Simulation summary

4H-SiC (P63mc), B on C's site next to Cl on C's site, in its lowest form at each charge; DD-r2SCAN (remark: not checked against measurements); relaxation volume (charge state +2, electron reservoir at the VBM) 15.0 Å^3; relaxation volume in charge state +2 with the Fermi level at the conduction band minimum 15.9 Å^3; slope of defect formation energy vs. (001) biaxial tensile strain, charge state +2, Fermi level at VBM -485 meV/%; dE_f/dε for uniaxial stress ∥ [100] (ε > 0 in tension, q = +2, E$_F$ = E$_{VBM}$, min. over orientations) -195 meV/%; maximum strain derivative of the defect formation energy over orientations, uniaxial tension along [100], charge state +2, Fermi level at the VBM -191 meV/%
AlN, complex formed by a calcium-on-aluminum substitution and a calcium-on-aluminum substitution (CaAl–CaAl), ground-state structure at each charge state q; r2SCAN (remark: the spin is unsure; not checked against measurements); relaxation volume (charge state +1, electron reservoir at the VBM) 24.1 Å^3; relaxation volume in charge state +1 with the Fermi level at the conduction band minimum 30.8 Å^3; slope of defect formation energy vs. (001) biaxial tensile strain, charge state +1, Fermi level at VBM -488 meV/%; dE_f/dε for uniaxial stress ∥ [100] (ε > 0 in tension, q = +1, E$_F$ = E$_{VBM}$, min. over orientations) -191 meV/%; maximum strain derivative of the defect formation energy over orientations, uniaxial tension along [100], charge state +1, Fermi level at the VBM -159 meV/%
HfO$_2$ (Pca2$_1$), complex formed by an yttrium-on-hafnium substitution and an oxygen-site vacancy (YHf–VO), ground-state structure at each charge state q; DD-r2SCAN (remark: not checked against measurements); relaxation volume (charge state +1, electron reservoir at the VBM) 5.2 Å^3; relaxation volume in charge state +1 with the Fermi level at the conduction band minimum 7.0 Å^3; slope of defect formation energy vs. (001) biaxial tensile strain, charge state +1, Fermi level at VBM -56 meV/%; first derivative of the defect formation energy with respect to tensile strain, [100] uniaxial stress, q = +1, Fermi level pinned at the top of the valence band -36 meV/%